DFT results

| Crystal | Space group | Theory | Formation energy [eV per atom] |
|---|---|---|---|
| NiPtTe10 | C2/m | r²SCAN | -0.11 |